When ordered Fe<sub>3</sub>Si<sub>0.75</sub>Ge<sub>0.25</sub> (Pm-3m) is calculated with GGA-PBEsol, the average DOS within approximately ±0.4 eV of the Fermi level is 0.925 states/eV per atom, the spin polarization near the Fermi level is 12.96 %, the highest spin magnetic moment among all atomic sites is 2.493 μ_B, the E<sub>MAE</sub> (easy axis > 0) is 0.000 meV atom⁻¹, the magneto-crystalline anisotropy energy (MAE) per volume (positive values favour an easy axis) is 0.000 MJ/m³ and the local orbital moment on the most magnetic species is 0.027 μ_B.

We ran HSEsol on a neutral Se interstitial in KAsSeO6 (P312) (27-atom cell) and found that its calculated largest energy gap near the Fermi level is 2.860 eV and its calculated energy of the lowest unoccupied state relative to the highest occupied state is 2.860 eV.

We ran r2SCAN+SOC on a neutral Br vacancy in La5Sn3Br (P63/mcm) (36-atom cell, from the pure elements) (remark: doubtful: it includes the strain energy of another functional's geometry) and found that its E<sub>form</sub> is 3.7 eV.

We ran HISS on the (010) face of Ca-Pd-Au compound Ca<sub>6</sub>PdAu<sub>5</sub> (Cmmm) (7.5 Å film) (remark: doubtful: it includes the strain energy of another functional's geometry) and found that its specific surface energy is 0.6 J/m2.

We ran BEEF-vdW on the W-Ir-Co compound WIr<sub>2</sub>Co (Amm2) and found that its average DOS within approximately ±0.4 eV of the Fermi level is 0.658 states/eV per atom, its spin polarization near the Fermi level is 2.11 % and its highest spin magnetic moment among all atomic sites is 0.706 μ_B.

We ran r²SCAN on Y<sub>4</sub>BiTe<sub>2</sub>S (Imma) and found that its volume is 28 Å³ per atom.

We ran PBEsol+D3(BJ) on a neutral S interstitial in KAgCdS2 (P2/c) (30-atom cell, from the pure elements) (remark: doubtful: it includes the strain energy of another functional's geometry) and found that its E<sub>form</sub> is 0.0 eV.

We ran r²SCAN on the (001) face of La-In-Bi compound LaIn<sub>3</sub>Bi<sub>2</sub> (C2/c) (9.2 Å film) and found that its E<sub>vac</sub> − E<sub>F</sub> is 3.9 eV.

When a neutral Co-on-Pd antisite (Co<sub>Pd</sub>) in Ti-Co-Pd-Ga compound TiCoPdGa (I-4m2) (32-atom cell) is calculated with r²SCAN, the avg. 1NN radial relaxation around the defect (+ outward, − inward) is -0.056 Å and the maximum displacement of a host atom from its unrelaxed position is 0.095 Å.

We ran optB86b-vdW on a neutral Si vacancy (V<sub>Si</sub>) (site 4 of 5) in Sn<sub>7</sub>Si<sub>5</sub> (tin silicide) (Pm) (24-atom cell, Si-rich) (remark: doubtful: it includes the strain energy of another functional's geometry) and found that its E<sub>form</sub> is 1.1 eV.

When MnP-type MoAs is calculated with WC, the average DOS within approximately ±0.4 eV of the Fermi level is 0.660 states/eV per atom.

We ran GGA-PBEsol on WMn2Si (Fm-3m) and found that its average DOS within approximately ±0.4 eV of the Fermi level is 0.474 states/eV per atom.

When the YGeS (101) surface (P4/nmm) (10.3 Å film) is calculated with PET-OMat-S (machine-learned potential), the specific surface energy is 0.8 J/m2.

When the Mn-Fe-Pt-Ni compound MnFe<sub>4</sub>PtNi<sub>4</sub> (P4mm) is calculated with GGA-PBEsol, the total magnetic moment per atom is 1.5 μB per atom.

When the (11-20) face of Nb-Mo compound Nb<sub>2</sub>Mo<sub>3</sub> (R-3m) (9.0 Å film) is calculated with HSEsol (remark: doubtful: it includes the strain energy of another functional's geometry), the specific surface energy is 3.1 J/m2.

We ran GGA-PBEsol on a Pb atom occupying an In lattice site (Pb<sub>In</sub>) in InSnBr<sub>3</sub> (indium tin bromide) (R3c) (1 in 6) and found that its calculated largest energy gap near the Fermi level is 1.269 eV and its calculated energy of the lowest unoccupied state relative to the highest occupied state is 0.000 eV.

We ran LDA on a neutral Ru vacancy (V<sub>Ru</sub>) (14-fold site) in Ru-Cu-Al compound Ru<sub>3</sub>CuAl<sub>4</sub> (Pmmm) (32-atom cell, from the pure elements) (remark: doubtful: it includes the strain energy of another functional's geometry) and found that its E<sub>form</sub> is 2.0 eV.

When Ca<sub>3</sub>TaNb<sub>3</sub>N<sub>8</sub> (calcium tantalum niobium nitride) (R-3m) is calculated with r²SCAN, the a-axis length is 6.260 Å and the c-axis lattice parameter is 16.85 Å.

When NbTi3Si3Ge (Pm) is calculated with HISS, the average DOS within approximately ±0.4 eV of the Fermi level is 0.362 states/eV per atom.

When a neutral Lu-on-La antisite (site 2 of 2) in La2YLu3O9 (P3m1) (60-atom cell, from the pure elements) is calculated with r²SCAN (remark: doubtful: a reported test of magnetic order or of stability may not show what is said of it), the E<sub>form</sub> is -0.9 eV.

When AuAlS<sub>2</sub> (gold aluminum sulfide) (R-3m) is calculated with optB88-vdW, the electron band mass is 0.33 m₀.

We ran GGA-PBEsol on the (110) face of Ta-Nb-Cr-Fe compound TaNbCrFe (P4mm) (4.3 Å film) and found that its specific surface energy is 2.7 J/m2.

We ran HSE06 on ordered MgSe<sub>0.125</sub>Te<sub>0.875</sub> (Pmm2) and found that its a-axis length is 4.526 Å, its b lattice parameter is 9.060 Å, its c-axis lattice parameter is 12.78 Å, its theoretical density is 3.698 g cm⁻³, its mean NN distance is 2.743 Å and its average nearest-neighbor distance around Mg (CN = 4) is 2.772 Å.

We ran GGA-PBEsol on FrLiZnPo<sub>2</sub> (I-4m2) (remark: without LO-TO splitting) and found that its highest Γ-point phonon frequency is 312 cm^-1.